DFT results

AgAuGa2Se4 (space group P2/m); HSE06 (remark: doubtful: it includes the strain energy of another functional's geometry); ΔE_mix vs. P42/m AuGaSe2 and P42/m AgGaSe2: 0.672 meV/atom